Calculated properties

* a-In–Ga–Zn–O with cation ratio In:Ga:Zn = 1:1:2, Zn atom (neighbours O at 1.97, 1.98, 2.01 and 2.02 Å; nearest metal Zn at 2.89 Å; 5.1 Å from the defect) at an O vacancy with one H 2.2 Å away (charge 0; as H on metal; the missing O was bonded to 2 Ga and 1 Zn; the metals nearest to the vacant site are Ga at 1.9 Å, Zn at 2.5 Å, Ga at 2.7 Å, Zn at 3.1 Å and Zn at 3.2 Å): r²SCAN (remark: not checked against measurements; a learned potential made the glass; the isotropic part lacks core polarization; this form is never the stable one in HSE06) isotropic value of the ⁶⁷Zn hyperfine A tensor 20.3 MHz, smallest-magnitude principal value of the ⁶⁷Zn hyperfine tensor 19.2 MHz, intermediate-magnitude principal value of the ⁶⁷Zn hyperfine tensor 19.5 MHz, principal ⁶⁷Zn hyperfine coupling constant of largest magnitude 22.1 MHz
* beta-Ga₂O₃ [C2/m], S–In defect pair (S_O–In_Ga), charge +1, spin 1/2, on the O site with 3 Ga at a mean 1.91 Å and the Ga site with 6 O at a mean 2.00 Å, about C1 symmetry, nucleus: Ga with 6 O at 1.92 to 2.06 Å, 3.17 Å from the atom with the most spin: PBEsol on HSE06 geometries (remark: this charge is never the stable one) e²qQ/h for ⁶⁹Ga 9.40 MHz, Voronoi spin population of the atom -0.003 electrons
* the gas-phase ion-pair formation e⁻ + Mo(MeCp)(CO) → Mo(CO)⁺ + MeCp⁻ + e⁻: CCSD(T)//ωB97X-D3(BJ) (remark: not checked against measurements; some of this molecule's thresholds have a large triples correction; a ground state's spin is unsure) thermodynamic threshold energy at 0 K 8.95 eV
* cubic In₂O₃, Mo–Ga defect pair (Mo_In–Ga_In), in its lowest form at each charge: HSE (remark: the supercell may bias an open shell's anisotropy; not checked against measurements) min. slope of formation energy vs. (001) biaxial tensile strain across orientational variants of the defect, q = +1, EF = VBM 124 meV/%, maximum dE_f/dε over defect orientations for biaxial tensile strain in the (001) plane, q = +1, EF at the VBM 141 meV/%, strain sensitivity of the defect formation energy under [110] uniaxial tensile stress, signed minimum over orientations (q = +1, Fermi level at VBM) 31 meV/%, strain coefficient of the formation energy (tension positive) for uniaxial loading along [110] with free lateral relaxation, most positive over orientations, charge +1, Fermi level at EV 60 meV/%
* monoclinic O₂Zr, Si–N defect pair (Si_Zr–N_O), charge -1, at a 4-fold site of O, C1 symmetry, atom: the defect's N, with 1 Si, 3 Zr and 4 O as neighbours: r²SCAN largest eigenvalue of the on-site force-constant matrix (all other atoms held fixed) 25.6 eV/Å², self-force constant along the middle principal axis with the rest of the lattice frozen 13.0 eV/Å², minimum principal value of the onsite force-constant tensor Φii (all other atoms clamped) 12.1 eV/Å²
* adsorbate-free Ni(111) surface, ordered monolayer of the alcohol C8H18O (R-OH → RO* + ½ H2, R = octyl): optB88-vdW on rev-vdW-DF2 geometries (remark: this kind of calculation missed its lab check) SAM packing density with the lowest energy per adsorbate (3.85 vs 4.81 vs 5.5) 3.85 molecules/nm²
* transfer of one oxygen atom from N₂O* to the surface, leaving N₂*, on Ir(111) initially covered with 1.9 Cp rings/nm², 1.61 nm² cell: rev-vdW-DF2 (remark: the layer has a lower arrangement that the search missed; counts from the reactant's rearranged layer; the top may be too high, as its layer is in a higher form than the reactant's) N-O bond length in the transition state (breaking bond) 1.53 Å, imaginary frequency of the transition state (magnitude, rigid slab) 418 cm^-1, total net Bader charge of the adsorbed species in the TS geometry -0.86 e, zero-point energy correction to the forward activation energy -0.03 eV
* H-Ge(100)(2×1) with one Ge-H bond on each dimer atom, recoil ejection of Ge from the surface, kick along the outward normal to the Ge atom, which has 4 Ge-Ge bonds to the surface and lies 2.72 Å below the highest atom, 1.28 nm² cell at 0 K, one trajectory after a recoil of 10.96 eV: r²SCAN molecular dynamics local moment μ_Ge (within atomic spheres, t = 90.62 fs) 0.03 μB, local moment μ_Ge (within atomic spheres, t = 108.22 fs) 0.08 μB, local moment μ_Ge (within atomic spheres, t = 130.22 fs) 0.00 μB, local moment μ_Ge (within atomic spheres, t = 154.42 fs) 0.64 μB, local moment μ_Ge (within atomic spheres, t = 185.22 fs) 0.67 μB, local moment μ_Ge (within atomic spheres, t = 222.62 fs) 0.71 μB
* beta-N₄Si₃, C–C defect pair (C_Si–C_Si), net spin 1 μB at charge +1 and 0 μB at charge 0, in a metastable form at charge 0: DD-r²SCAN (remark: the pair isn't bound at some charges) mass-weighted lattice relaxation ΔQ between the +1 and 0 charge states 1.00 amu^½ Å, maximum ionic displacement between the +1 and 0 charge states 0.15 Å
* zinc-blende AlP, Pd-on-Al substitution (Pd_Al), with the pure elements as reservoirs: rev-vdW-DF2 with HSE06 band edges (remark: not checked against measurements) defect formation energy with EF halfway between the VBM and CBM 2.75 eV, energetically most favorable charge state, Fermi level halfway between VBM and CBM 0.00 e
* tetragonal CNTi₂ [I4₁/amd], Fe diffusing interstitially, an ordered alloy: PBEsol on r²SCAN geometries magnetic moment of Fe in the lowest-energy state 0 μB
* amorphous indium gallium oxide with an atomic In:Ga ratio of 1:2, Ga atom (with a share of the trapped electrons; neighbours O at 1.84, 1.90 and 1.93 Å; nearest metal Ga at 2.62 Å; 1.62 Å from the defect) at an O vacancy with one H 2.3 Å away (charge -1; as H on metal; the missing O was bonded to 1 In and 3 Ga; the metals nearest to the vacant site are Ga at 1.6 Å, Ga at 1.7 Å, Ga at 2.3 Å, In at 2.7 Å and Ga at 3.3 Å): r²SCAN (remark: a learned potential made the glass; metals trap two of the electrons, and in HSE06 such forms are almost never as stable as charge +1) s-electron gain inside the atomic sphere vs. the same atom with no defect 0.06